Crystal & Case & Functional & Remark & Result \\
\hline
a-InZnO (In:Zn = 1:3) & O atom (bonded to 1 In and 3 Zn; to 1 In and 4 Zn without the defect; 1.76 Å from the defect) at interstitial H (charge -1; as a hydroxyl; nearest metals Zn at 2.3 Å, Zn at 2.4 Å, Zn at 2.5 Å, Zn at 2.5 Å and Zn at 2.5 Å) & LAK on r2SCAN geometries & such values missed their lab check; a learned potential made the glass; it may ionize in a larger cell; metals trap two of the electrons, and in HSE06 such forms are almost never as stable as charge +1 & C_Q(¹⁷O) 3.11 MHz \\
a-InGaO (In:Ga = 1:5) & O atom (neighbours Ga at 1.84 Å (which has 4 O), Ga at 1.85 Å (4 O), Ga at 1.97 Å (5 O); 2.57 Å from the defect) at an O vacancy holding one H (charge +1; as H on metal; the missing O was bonded to 3 Ga; nearest metals Ga at 2.0 Å, Ga at 2.1 Å, Ga at 2.2 Å, In at 3.5 Å and In at 3.7 Å) & LAK on r2SCAN geometries & such values missed their lab check; a learned potential made the glass & C_Q(¹⁷O) 5.60 MHz; EFG asymmetry parameter η 0.82 \\
a-GaZnO (Ga:Zn = 5:1) & O atom (bonded to 3 Ga; 3.92 Å from the defect) at interstitial H (charge -1; as H on metal; nearest metals Ga at 1.6 Å, Ga at 1.6 Å, Ga at 2.9 Å, Ga at 3.0 Å and Ga at 3.3 Å) & LAK on r2SCAN geometries & such values missed their lab check; a learned potential made the glass; usually not the lowest form at this charge & C_Q(¹⁷O) 5.15 MHz \\
a-InGaO (In:Ga = 2:1) & O atom (bonded to 1 In and 2 Ga at 1.85 to 2.17 Å), defect-free quenched configuration #6 & HSE06 on r2SCAN geometries & such values missed their lab check; a learned potential made the glass & C_Q(¹⁷O) 6.11 MHz \\
amorphous Ga-Zn oxide (Ga:Zn = 1:1) & O atom (bonded to 1 Ga and 3 Zn; 3.71 Å from the defect) at an O vacancy (charge +2; the missing O was bonded to 2 Ga and 1 Zn; nearest metals Ga at 1.9 Å, Zn at 2.0 Å, Ga at 2.7 Å, Ga at 3.3 Å and Zn at 3.4 Å) & r2SCAN & such values missed their lab check; a learned potential made the glass & C_Q(¹⁷O) 3.19 MHz; EFG asymmetry parameter η 0.76 \\
amorphous In-Ga-Zn-O (In:Ga:Zn = 1:4:1) & O atom (bonded to 1 In, 1 Ga and 1 Zn; 3.33 Å from the defect) at an O vacancy holding one H (charge -1; as H on metal; the missing O was bonded to 1 In, 1 Ga and 1 Zn; nearest metals Zn at 2.2 Å, Ga at 2.2 Å, In at 2.5 Å, Ga at 2.8 Å and Zn at 3.1 Å) & LAK on r2SCAN geometries & such values missed their lab check; a learned potential made the glass; it may ionize in a larger cell; metals trap two of the electrons, and in HSE06 such forms are almost never as stable as charge +1 & C_Q(¹⁷O) 3.74 MHz \\
amorphous In-Ga-Zn oxide (In:Ga:Zn = 3:2:1) & O atom (bonded to 2 In and 2 Ga; 3.11 Å from the defect) at an O vacancy holding one H (charge -1; as H on metal; the missing O was bonded to 1 In, 1 Ga and 1 Zn; nearest metals Zn at 1.9 Å, Ga at 1.9 Å, In at 2.2 Å, Ga at 3.2 Å and In at 3.7 Å) & LAK on r2SCAN geometries & such values missed their lab check; a learned potential made the glass; metals trap two of the electrons, and in HSE06 such forms are almost never as stable as charge +1 & C_Q(¹⁷O) 1.98 MHz \\
amorphous Ga-Zn oxide (Ga:Zn = 2:1) & O atom (bonded to 2 Ga and 1 Zn at 1.83 to 1.98 Å), defect-free, quenched sample 4 & HSE06 on r2SCAN geometries & such values missed their lab check; a learned potential made the glass & C_Q(¹⁷O) 5.08 MHz \\
a-InGaO (In:Ga = 1:2) & O atom (bonded to 1 In and 2 Ga; 2.84 Å from the defect) at an O vacancy with one H 2.7 Å away (charge -1; as H on metal; the missing O was bonded to 1 In and 2 Ga; the metals nearest to the vacant site are Ga at 0.8 Å, In at 2.3 Å, Ga at 2.8 Å, Ga at 3.2 Å and Ga at 3.5 Å) & HSE06 on r2SCAN geometries & such values missed their lab check; a learned potential made the glass; metals trap two of the electrons, and in HSE06 such forms are almost never as stable as charge +1 & C_Q(¹⁷O) 5.36 MHz \\
amorphous In-Ga-Zn-O (In:Ga:Zn = 2:3:1) & O atom (bonded to 2 Ga and 2 Zn at 1.85 to 2.19 Å), defect-free quenched configuration #4 & HSE06 on r2SCAN geometries & such values missed their lab check; a learned potential made the glass & C_Q(¹⁷O) -2.18 MHz \\
a-InZnO (In:Zn = 1:2) & O atom (bonded to 1 In and 3 Zn; 3.19 Å from the defect) at an O vacancy holding one H (charge +1; as H on metal; the missing O was bonded to 5 Zn; nearest metals Zn at 1.9 Å, Zn at 2.0 Å, Zn at 2.1 Å, Zn at 2.4 Å and Zn at 2.5 Å) & LAK on r2SCAN geometries & such values missed their lab check; a learned potential made the glass & C_Q(¹⁷O) 1.33 MHz \\
a-GaZnO (Ga:Zn = 1:2) & O atom (bonded to 4 Zn; 2.98 Å from the defect) at an O vacancy with one H 2.4 Å away (charge -1; as H on metal; the missing O was bonded to 1 Ga and 3 Zn; the metals nearest to the vacant site are Zn at 1.6 Å, Ga at 1.8 Å, Zn at 2.0 Å, Zn at 2.5 Å and Zn at 3.5 Å) & HSE06 on r2SCAN geometries & such values missed their lab check; a learned potential made the glass; metals trap two of the electrons, and in HSE06 such forms are almost never as stable as charge +1 & C_Q(¹⁷O) -1.57 MHz \\
amorphous Ga2O3 & O atom (bonded to 3 Ga; 2.99 Å from the defect) at an O vacancy (charge +2; the missing O was bonded to 4 Ga; nearest metals Ga at 2.0 Å, Ga at 2.1 Å, Ga at 2.5 Å, Ga at 2.7 Å and Ga at 3.1 Å) & HSE06 on r2SCAN geometries & such values missed their lab check; a learned potential made the glass & C_Q(¹⁷O) 5.96 MHz \\
amorphous In-Ga-Zn-O (In:Ga:Zn = 2:1:3) & O atom (bonded to 1 In, 1 Ga and 2 Zn; 3.03 Å from the defect) at an O vacancy with one H 3.7 Å away (charge +1; as H on metal; the missing O was bonded to 3 In and 2 Zn; the metals nearest to the vacant site are Zn at 2.2 Å, In at 2.2 Å, In at 2.3 Å, In at 2.5 Å and Zn at 2.5 Å) & HSE06 on r2SCAN geometries & such values missed their lab check; a learned potential made the glass & C_Q(¹⁷O) 4.94 MHz \\
amorphous In-Zn oxide (In:Zn = 5:1) & O atom (bonded to 2 In and 1 Zn; to 2 In and 2 Zn without the defect; 1.55 Å from the defect) at an O vacancy holding two H (charge +2; as one H on metal and a hydroxyl; the missing O was bonded to 2 In and 1 Zn; nearest metals Zn at 1.9 Å, In at 2.3 Å, In at 2.5 Å, Zn at 2.7 Å and In at 3.4 Å) & r2SCAN & such values missed their lab check; a learned potential made the glass & C_Q(¹⁷O) -3.87 MHz; EFG asymmetry parameter η 0.46 \\
a-InZnO (In:Zn = 2:1) & O atom (bonded to 3 In and 1 Zn at 2.07 to 2.37 Å), defect-free quenched configuration #8 & HSE06 on r2SCAN geometries & such values missed their lab check; a learned potential made the glass & C_Q(¹⁷O) -2.86 MHz \\